Simulation summary

GaRu$_{3}$ (P6$_{3}$/mmc); GGA-PBE; electron spin polarization in an energy window around E$_{F}$: 15.15 %; maximum spin magnetic moment on a single atom: 0.243 μ_B
NbRuSr$_{2}$O$_{6}$ (P4/mmm), +2% biaxial strain in the (001) plane; GGA-PBE (remark: doubtful); electron spin polarization in an energy window around E$_{F}$: -54.09 %
V$_{3}$S$_{4}$Se$_{2}$ (P-3m1), +0.5% uniaxial strain along [11-20]; PBE+D3(BJ); electron spin polarization in an energy window around E$_{F}$: 0.61 %; maximum spin magnetic moment on a single atom: 0.431 μ_B; energy relative to the unstrained structure: 0.062 meV/atom; stress along the uniaxial loading direction (positive for tension): 0.709 GPa
Ni$_{3}$Y (Pm-3m); GGA-PBEsol (remark: doubtful); electron spin polarization in an energy window around E$_{F}$: -45.18 %